DFT results

compound & space group & system & theory & remark & result \\
\hline
ordered Hf$_{0.5}$Zr$_{0.5}$O$_{2}$ & Pc, monoclinic & silicon dopant on a hafnium site adjacent to a tungsten dopant on a hafnium site (Si$_{Hf}$–W$_{Hf}$), polar orthorhombic phase, Hf and Zr in alternate (001) planes, charge -1, spin 3/2, about C1 symmetry & r2SCAN on HSE06 geometries & - & total spin population on the Hf atoms 0.04 electrons; total spin population on the O atoms 0.66 electrons; total spin population on the Si atoms 0.00 electrons; total spin population on the W atoms 2.13 electrons; total spin population on the Zr atoms 0.17 electrons \\
monoclinic hafnium dioxide & P2$_{1}$/c, monoclinic & silicon dopant on a hafnium site adjacent to a tungsten dopant on a hafnium site (Si$_{Hf}$–W$_{Hf}$), charge -2, spin 1, about C1 symmetry & r2SCAN on HSE06 geometries & may be spin-contaminated & total spin population on the Hf atoms 0.07 electrons; total spin population on the O atoms 0.31 electrons; total spin population on the Si atoms -0.59 electrons; total spin population on the W atoms 2.21 electrons \\
hexagonal lanthanum(III) oxide & - & hafnium dopant on a lanthanum site adjacent to an oxygen vacancy (Hf$_{La}$–V$_{O}$), charge -3, spin 1, on the O site with 4 La at a mean 2.39 Å, about Cs symmetry & DD-PBE0 on HSE06 geometries & the ground state is unsure & total spin population on the Hf atoms 0.11 electrons; total spin population on the La atoms 1.31 electrons; total spin population on the O atoms 0.58 electrons \\